DFT results

[LAK] TaNbVN3 [P-6m2], P-6m2 order with 0% unlike pairs (remark: doubtful: it includes the strain energy of another functional's geometry): energy difference ΔE with respect to the P3m1 ordered configuration = 2.038 meV per atom
[PBE+D3(BJ)] Hf2SSe3 [P-3m1, trigonal], P-3m1 ordered phase, 12% dissimilar pairs: energy difference ΔE with respect to the P3m1 ordered configuration = -0.182 meV per atom